formula & space group & case & theory & remark & result \\
\hline
reaction Al(N(CH3)2)2(Me-amd)* → Al(N(CH3)2)2* + Me-amd* on Al-terminated RuAl(100) & - & Me-amd: N,N'-dimethylacetamidinate & harmonic transition-state theory on RPBE//rev-vdW-DF2 & the saddle is mainly another motion than the bond's breaking & log10 of the forward rate constant in s⁻¹ (200 °C) 8.0; log10 of the forward rate constant in s⁻¹ (300 °C) 9.1; log10 of the forward rate constant in s⁻¹ (400 °C) 9.8; log10 of the backward rate constant in s⁻¹ (300 °C, per site at unit coverages) 1.5; log10 of the reaction probability per collision from the gas (300 °C) -10.0 \\
Ga(NMe2)3 adsorbed on α-cristobalite SiO2(101) with 4.9 single silanols per nm² & - & coverage 0.61 per nm², reacted: GaC6H19N3 (with H from the surface, on O) & RPBE-D3//r2SCAN+rVV10 & the same calculation in r2SCAN+rVV10 missed its lab check; counts from the monomer, though the vapour can be largely dimers; other products may be lower & reactive adsorption energy from the gas (negative if exothermic) -2.37 eV \\
LaNiZn & P$\bar{6}$2m & r2SCAN-relaxed structure & r2SCAN + Boltzmann transport with a constant relaxation time & this method missed its lab check on Hall coefficients for a constant mean free path & ordinary weak-field Hall coefficient at 295 K (negative if electron-like) (field along a) -2.22 ×10⁻¹⁰ m³/C; ordinary weak-field Hall coefficient at 295 K (negative if electron-like) (field along c) 2.15 ×10⁻¹⁰ m³/C; ordinary weak-field Hall coefficient at 295 K (negative if electron-like) (averaged over directions) -0.763 ×10⁻¹⁰ m³/C \\
one added water molecule (whole or as two hydroxyls) in amorphous In-Ga-Zn oxide (In:Ga:Zn = 1:1:2) & - & at a site beside a void where it rests at charge 0 as two hydroxyls, with O bonded to Ga at 1.85 Å, Zn at 2.07 Å, and O bonded to Zn at 2.03 Å, In at 2.19 Å, Zn at 2.44 Å & r2SCAN & a learned potential made the glass; not checked against measurements, and a related check on crystals missed; one site in one model & energy as two hydroxyls less that as the whole molecule -0.53 eV \\
reactant complex of the gas-phase reaction Si(CH3)3(NHSi(CH3)3) + Si(OH)3(Si(OH)3) → Si(CH3)3(Si(OH)3) + Si(CH3)3(NHSi(OH)3) & - & singlet; second reactant: a molecular model of an oxygen vacancy, which is an Si-Si bond; surface modeled: silica & PBE0-D3(BJ)//ωB97X-D3(BJ) & not checked against measurements & enthalpy at 298 K relative to the separated reactants -51.4 kJ/mol \\
IrAl(110) slab, Al/Ir-terminated, with adsorbed atomic H & - & - & rev-vdW-DF2 & - & shortest bond from adsorbate H to surface Ir 1.62 Å \\
aqueous cleavage of the Si-O bond of Si(OH)3-OAl(OH)3⁻ (a cluster model of a silicate of Al) by H3PO4 & - & explicit solvation by 3 further H2O, 1 mol dm⁻³ etchant, by an associative mechanism & r2SCAN-D4/SMD//B3LYP-D4 & this method missed its lab check; includes the metal's uptake of water; the metal may hold too few waters; forms with a further bridge, which can be much lower, were left out & Gibbs energy of the product complex relative to the separated reactants (25 °C) -18.5 kJ/mol \\
Y-substituted polar orthorhombic Hf$_{0.5}$Zr$_{0.5}$O$_2$ with Y on 6.25% of cation sites and 1.56% of the O sites vacant to compensate it & - & (111) film, -1% biaxial strain, Hf$_{15}$Zr$_{15}$Y$_2$O$_{63}$ SQS cell, single domain, axis 1 = long axis, axis 3 ∥ P (fluorite reference) & r2SCAN & not checked against measurements & elastic constant C11 380 GPa; elastic constant C22 394 GPa; elastic constant C33 392 GPa; elastic constant C23 134 GPa; elastic constant C13 122 GPa; elastic constant C12 155 GPa \\
Si dangling bond (backed by two O and one Ge) near the interface of SiO2 on Ge(001) & - & 1.1 Å into the amorphous SiO2 from interface 2, total charge 0, reaction: Si-H → bare Si + H in a nearby bond & r2SCAN + transition-state theory with a kT/h prefactor & one path at one site in one model; a route with other bond changes is lower; the same calculation in HSE06 missed its lab check & log10 of the zero-point-corrected forward rate per second (at 125 °C) -27.8; log10 of the zero-point-corrected forward rate per second (at 400 °C) -10.9; log10 of the zero-point-corrected reverse rate per second (at 125 °C) 1.6; log10 of the zero-point-corrected reverse rate per second (at 400 °C) 6.4 \\
C interstitial at the asymmetric 64° (8 $\bar{9}$ 1 12)/(3 2 $\bar{5}$ $\bar{1}$8) grain boundary in hcp Ru & - & site no. 101 of 106 in order of increasing energy from a machine-learning potential, 0.8 solutes per nm² & RPBE & not checked against measurements & segregation energy from its most stable site in bulk Ru (negative if bound) 0.72 eV \\
initially bare rutile TiO2(110), after adsorbing 1.7 HCl per nm² & - & 1.15 nm² cell & r2SCAN+rVV10 & sensitive to the slab's thickness & shift of the vacuum level from the unmodified surface (against the potential deep in the slab) 0.22 eV \\
gas-phase reaction InH2(OMe) → InH3 + HCHO & - & - & transition-state theory on ωB97M(2)//PBE0-D3(BJ) & not checked against measurements & log10 of the high-pressure rate constant in s⁻¹ (200 °C) -1.2; log10 of the high-pressure rate constant in s⁻¹ (300 °C) 1.3; log10 of the high-pressure rate constant in s⁻¹ (400 °C) 3.1 \\
zinc-blende InP & F-43m & Li on In's site, net spin 0 μB at charge 0 and 1 μB at charge -1 & HISS & this method missed its lab check & transition level above valence band (0/-1) 0.16 eV; transition level below conduction band (0/-1) 1.57 eV \\
amorphous InGaZnO$_4$ with a low mass density of 4.75 g cm⁻³ & - & O atom (bonded to 1 In and 3 Zn; to 1 In and 2 Zn without the defect; 3.93 Å from the defect) at an O vacancy (charge +2; the missing O was bonded to 1 In, 1 Ga and 2 Zn; nearest metals Zn at 2.0 Å, Ga at 2.1 Å, Zn at 2.1 Å, In at 2.9 Å and Zn at 3.1 Å) & r2SCAN & not checked against measurements; a learned potential made the glass; without the cell's charged background, about 0.2 eV higher per unit of positive charge; with the core hole its sign may differ & initial-state O 1s binding-energy shift (relative to its element's mean in the defect-free film) -0.45 eV; initial-state O 1s binding-energy shift (relative to the same atom without the defect) 0.31 eV \\
Pb-doped monoclinic Hf$_{0.5}$Zr$_{0.5}$O$_2$ (P21/c) with Pb on 6.25% of cation sites and charge-compensating vacancies on 3.12% of O sites & - & zero stress, one Hf$_{15}$Zr$_{15}$Pb$_2$O$_{62}$ special quasirandom structure (SQS) & HSE06 & not checked against measurements & shortest edge of the pseudocubic cell 5.124 Å; middle edge of the pseudocubic cell 5.226 Å; longest edge of the pseudocubic cell 5.319 Å \\
aqueous conversion of [ScCl(H2O)7]²⁺ (square antiprismatic, singlet) to [ScCl(H2O)6]²⁺ (pentagonal bipyramidal, singlet) & - & balanced with H2O(l) & LC-ωPBE-D3(BJ)/SMD//B3LYP-D4 with no outer waters & not checked against measurements & standard Gibbs energy change at 25 °C -14.7 kJ/mol \\
CH$_3$ overlayer on tetragonal MoSi$_2$(110) (mixed Mo/Si termination) & - & surface cell area 1.25 nm² & r2SCAN+rVV10//rev-vdW-DF2 & not checked against measurements; lies above a mixture of thinner and denser layers in rev-vdW-DF2 & mean adsorption energy per adsorbate (negative if bound) (3.2 per nm²) -1.80 eV \\
hydroxylated monoclinic ZrO$_2$ ($\bar{1}$11) surface with a bridging OH density of 4.5 nm⁻² & - & reaction Ru(tmm)(CO)3 → Ru(tmm)(CO)2* + CO (Ru(tmm)(CO)3 = tricarbonyl(trimethylenemethane)ruthenium), 1.33 nm² supercell & optB88-vdW//r2SCAN+rVV10 & r2SCAN+rVV10 missed its lab check on barriers & activation barrier (from the adsorbed state) 1.44 eV; transition-state energy (relative to the separated reactants) 0.63 eV \\
gas-phase dissociation HfCp(NMe2) → HfCp + NMe2 & - & - & r2SCAN-D4//ωB97X-D3(BJ) & not checked against measurements & bond dissociation energy at 0 K 3.76 eV \\
reaction Si(NCO)$_4$(g) + e⁻ → Si(NCO)$_3$⁻(g) + NCO(g) & - & - & r2SCAN-D4//ωB97X-D3(BJ) & not checked against measurements & thermochemical threshold energy at 0 K 2.48 eV \\
SiCl$_3$N(CH$_3$)$_2$(ads) → SiCl$_2$N(CH$_3$)$_2$(ads) + Cl(ads) on Si-terminated NiSi$_2$(111) & - & - & harmonic transition-state theory on rev-vdW-DF2 & this method missed its lab check on barriers & log10 of the forward rate constant in s⁻¹ (200 °C) 3.0; log10 of the forward rate constant in s⁻¹ (300 °C) 4.5; log10 of the forward rate constant in s⁻¹ (400 °C) 5.5; log10 of the backward rate constant in s⁻¹ (300 °C, per site at unit coverages) -3.0; log10 of the reaction probability per collision from the gas (300 °C) -8.1 \\
gaseous AlHEt2⁺ & - & doublet, cation of: diethylhydridoaluminium & ωB97X-D3(BJ) & - & zero-point energy 3.654 eV \\
Rh & Fm$\bar{3}$m & (335) surface, unreconstructed (111) vicinal & r2SCAN+rVV10 on rescaled PBEsol geometries & not checked against measurements & surface energy 2.9 J/m² \\
Cl-covered Si(111) & - & reaction H(g) + Cl* → HCl(g) (abstraction by a radical) at a surface Si atom, 1.15 nm² surface cell & transition-state theory on HSE06-D3(BJ)//r2SCAN+rVV10 & r2SCAN+rVV10 missed its lab check on barriers & log10 of the rate of crossing the barrier in s⁻¹ (from the gas at 1 Torr, per free site, 400 °C) 3.5; log10 of the rate of crossing the barrier in s⁻¹ (from the gas at 1 Torr, per free site, 600 °C) 4.2; log10 of the rate of crossing the barrier in s⁻¹ (from the gas at 1 Torr, per free site, 800 °C) 4.6; log10 of the rate of crossing the barrier in s⁻¹ (from the gas at 1 Torr, per free site, 1000 °C) 4.8 \\